Computed values

| formula | system | functional | remark | Ag_Ru–V_Ru pair migration barrier along [21̄1̄0] [eV] | Ag_Ru–V_Ru pair migration barrier along [011̄0] [eV] |
|---|---|---|---|---|---|
| silver diffusion along the CSL heterointerface of Ru(0001) and Ti-terminated TiN(111) | matched at 16:13 surface cells, rotated by 13.9°, TiN strained by 0.3% and 0.3% | RPBE | the same calculation in r2SCAN missed its lab check; an idealized interface | 2.23 | 2.23 |